SbAsO4 [#11] by HSE06+D3 → total magnetic moment per atom 0.00 μB per atom
Na2CdGeO4 [#7] by HSE06 hybrid DFT → calculated E_gap 3.88 eV
Ba2Sr2Ti3GeO12 [#224] by r2SCAN meta-GGA → mass density 5.87 g cm⁻³, E_compound − E_competing phases 35 meV atom⁻¹, cohesive energy (E_coh) 6.15 eV/atom
PbGeTa2S4 [P-3m1] by r2SCAN meta-GGA → mass density 7.70 g cm⁻³, cohesive energy (E_coh) 5.19 eV/atom, N(EF) 0.302 per eV per atom
WBeB [#187] by phonons alone in r²SCAN, at 300 K → electron MFP at 300 K from r²SCAN 11.6 nm
Zr4BSe3 [R3m] by r2SCAN meta-GGA → V/N 18.9 Å³ per atom
Sn2SbTe2 [#139] by r²SCAN, from the optical spectrum → ħω_p (Drude) 1.57 eV
TlLuSi2O7 [#5] by r2SCAN meta-GGA → electronic dielectric constant 3.58, frequency of the lowest Γ-point optical mode 72 cm^-1, top of the phonon spectrum at Γ with the LO–TO correction applied 1166 cm^-1
Li4BN2(N3) [#12] by HSE06 hybrid DFT → calculated E_gap 3.60 eV
TlFeO2 [#122] by r²SCAN+rVV10 → largest local moment 3.48 μ_B, Js 0.00 T, min(E_non-FM) − EFM -470 meV per magnetic atom
Be4AlAsSe4 [#82] by r²SCAN+rVV10 → heat of formation -0.78 eV/atom
Hg2GeS4 [Pmn21] by r2SCAN meta-GGA → V/N 24.9 Å³ per atom
W2ReOs4BeB2 [P4/mbm] by r2SCAN meta-GGA → total magnetic moment per atom 0.00 μB per atom
InNbCl6 [P312] by HSE06 hybrid DFT → calculated E_gap 1.10 eV
Na2TiN2 [#15] by r2SCAN meta-GGA → calculated E_gap 2.08 eV
BiPO4 [I41/amd] by r2SCAN meta-GGA → mass density 6.43 g cm⁻³, cohesive energy (E_coh) 4.90 eV/atom [measured: BiPO4 (P21/m): density 6.323 g/cm³]